First-principles data

K<sub>2</sub>NaLiCu<sub>4</sub>Se<sub>4</sub> (C2/m)
functional: PBEsol
remark: doubtful: the cell and its end members may not have kept one structure
alloy formation enthalpy from the P-3m1 parent compounds KNaCu<sub>2</sub>Se<sub>2</sub> and KLiCu<sub>2</sub>Se<sub>2</sub>: 15.67 meV atom⁻¹